## Ag<sub>2</sub>Sc<sub>2</sub>Y (Cmcm, No. 63)
DFT (r2SCAN) results
average Bader charge of Y: 1.43 e
average Bader charge of Ag: -1.70 e

## La3Sb2P (Fddd), 121Sb Mössbauer spectrum
r2SCAN+rVV10 results
average isomer shift relative to InSb: 0.99 mm/s

## AmPuO<sub>3</sub> (Pnma, No. 62)
DFT (r2SCAN) results
effective valence band density of states (300 K): 8.9e+20 cm⁻³
separation of the two highest valence bands in the VBM spin channel: 0.00 eV

## MgSc<sub>3</sub>O (Cm, No. 8)
DFT (r2SCAN) results
bandwidth of hyperbolic dispersion: 0.00 eV
average imaginary part of the interband relative permittivity (800–2500 nm): 32